Within r²SCAN+D3(BJ), Sr2AlBiO6 (I4/m, tetragonal) is found to have an atomic volume of 12.4 Å³ per atom.
TaTiSn2C4 (P3m1) was studied in LDA, where its atomic volume equals 14.5 Å³ per atom.